Formula; Case; Functional; Remark; Energy of the transition state relative to the gas-phase reactant [eV]
the reaction NH3* → NH2* + H* on Mo(110) precovered with 1.7 PhEt per nm²; 1.75 nm² cell, PhEt: ethylbenzene; RPBE//rev-vdW-DF2; "the search may have missed a lower arrangement of the layer; any barrier to entering the layer is left out"; 0.50
elementary step CH3OH* → CH2OH* + H* on EtCp-covered Ru(0001) (1.9 EtCp nm⁻²); 1.59 nm² cell; r2SCAN+rVV10//rev-vdW-DF2; "the same calculation in rev-vdW-DF2 missed its lab check on clean surfaces' barriers; any barrier to entering the layer is left out"; 0.04